Simulation summary

According to DFT-r2SCAN, HfGa3 on AlN(0001) has a specific interfacial energy of 1.69 J/m2.

According to r2SCAN+rVV10, Cu(001) deposited on Ti-terminated Ti₂SC(0001) has a separation work of 4.00 J/m2, an interfacial work of adhesion (bounded above by 2γ of the metal) of 4.00 J/m2, a Young's contact angle of 11 deg and a film–substrate separation of 2.25 Å.

At the r2SCAN+rVV10 level, Mo₃Ge(100) with a HfRu(100) overlayer shows an ideal work of separation (W_sep) of 4.72 J/m2, a shortest nearest-neighbor distance across the interface of 2.38 Å and a contact potential difference of -0.14 eV.

At the dielectric-dependent PBE0 level, the GaN–a-Er₀.₅Si₀.₅O₁.₀₇N₀.₄₆ interface (remark: a learned potential made the glass; 4f levels left out) shows a computed gate dielectric bandgap of 5.495 eV.

At the r2SCAN+rVV10 level, BaNiO₃(11-20) with a Ta(110) overlayer shows a shortest nearest-neighbor distance across the interface of 2.06 Å and an interface dipole (ID) of 0.66 eV.

At the r2SCAN+rVV10 level, Mo(110) on LiAlO2(100) (γ-LiAlO2 structure) shows a film–substrate separation of 2.10 Å.

According to r2SCAN+rVV10, P63/mmc Hf(0001) on Fd-3m LaMg2(111) has an ideal work of separation (W_sep) of 2.55 J/m2, a shortest nearest-neighbor distance across the interface of 2.85 Å and a contact potential difference of 1.60 eV.

At the r2SCAN+rVV10 level, Fddd RuGa2(010) on P63mc CuI(10-10) shows an ideal work of separation (W_sep) of 1.20 J/m2, a shortest nearest-neighbor distance across the interface of 2.42 Å and an interface dipole (ID) of 0.29 eV.

At the a dielectric-dependent hybrid + spin-orbit coupling level, BaHf0.25Sn0.75O3/BaSnO3 on BaHf0.25Sn0.75O3(001) shows a valence band lineup (BaHf₀.₂₅Sn₀.₇₅O₃ measured from BaSnO₃) of -0.026 eV, a computed Eg(BaHf₀.₂₅Sn₀.₇₅O₃) of 4.521 eV and a computed Eg(BaSnO₃) of 2.965 eV.

At the r2SCAN+rVV10 level, Ir(001) deposited on polar orthorhombic hafnia-structured HfO₂(210) (remark: this method failed a lab check: a work of adhesion's change between two substrates) shows a separation work of 2.05 J/m2, an interfacial work of adhesion (bounded above by 2γ of the metal) of 2.05 J/m2 and a Young's contact angle of 115 deg.

At the r2SCAN+rVV10 with HSE06 band edges level, Pr₂O₂Se(0001)/SrF₂(111) (remark: 4f levels left out) shows a valence band lineup (Pr₂O₂Se measured from SrF₂) of 4.63 eV and a conduction band lineup (Pr₂O₂Se measured from SrF₂) of -1.44 eV.

According to r2SCAN+rVV10, P-6m2 LiPd(0001) on R-3m Sb2Te3(0001) (remark: this method failed a lab check: work of separation) has an ideal work of separation (W_sep) of 1.19 J/m2.

At the HSE06 + spin-orbit coupling level, a Cd₀.₅Mg₀.₅Se₀.₀₆₂₅Te₀.₉₃₇₅/CdTe heterostructure on CdTe(001) shows a conduction band lineup (CdTe measured from Cd₀.₅Mg₀.₅Se₀.₀₆₂₅Te₀.₉₃₇₅) of -0.380 eV, a valence band lineup (Cd₀.₅Mg₀.₅Se₀.₀₆₂₅Te₀.₉₃₇₅ measured from CdTe) of -0.322 eV, a computed Eg(Cd₀.₅Mg₀.₅Se₀.₀₆₂₅Te₀.₉₃₇₅) of 1.969 eV and a computed Eg(CdTe) of 1.266 eV.

According to r2SCAN+rVV10 with HSE06 band edges, a CoPt(100)/tetragonal PbTiO₃(100) stack (remark: this method failed a lab check: a barrier's change between two metals on one substrate) has an n-type SBH of 0.62 eV and a p-type SBH of 2.24 eV.

At the DFT-r2SCAN level, S in place of Sb at the interface of InAs on GaSb(001) (1.33×10¹⁴ per cm²) shows a ΔE (substituting for Sb in bulk GaSb, relative to the main interface site) of 0.32 eV, an E(Sb site, 7th GaSb atomic layer) − E(main interface site) of 0.31 eV, a relative energy ΔE at the substitutional Sb site in the third atomic layer of GaSb (main interface site taken as zero) of 0.29 eV and an energy difference ΔE for Sb-site substitution in the first GaSb atomic layer, measured from the main interface site of 0.00 eV.

According to r2SCAN+rVV10 with HSE06 band edges, Hf(0001) deposited on YVO₄(110) (remark: the interface didn't stay intact) has an n-type SBH of 0.28 eV.